WMoTe4, sheet, +2% biaxial strain in its plane by HSE06@PBE → electron affinity χ 3.49 eV
Sb2Se2Te, sheet, uniaxially strained in-plane by +2.25%, normal to a shortest lattice vector, remaining dimensions unchanged by HSE06@PBE → electron affinity χ 4.68 eV
InSbSe2Te, sheet by DFT-HSE06 (remark: doubtful) → electron affinity χ 4.87 eV
SnO, sheet, +1% uniaxial strain along the shortest lattice vector by WC → electron affinity χ 2.30 eV
SnHfS2Se2, sheet by DFT-r2SCAN → electron affinity χ 6.19 eV
In4N3Cl3, sheet by HSE06@PBE (remark: doubtful) → electron affinity χ 4.27 eV
BiScSe2Te, sheet by DFT-PBEsol → electron affinity χ 5.11 eV
MoSeTe, sheet, in-plane uniaxial ε = +2.4%, ⊥ shortest lattice translation by DFT-PBE → electron affinity χ 3.98 eV
Mo2S3Se, sheet by SCAN (remark: doubtful) → electron affinity χ 4.50 eV
As2Te3, sheet by DFT (LDA) → electron affinity χ 4.21 eV
Ge4NH4I, sheet by DFT-PBE (remark: doubtful) → electron affinity χ 3.19 eV
PdS2, sheet by WC → electron affinity χ 4.31 eV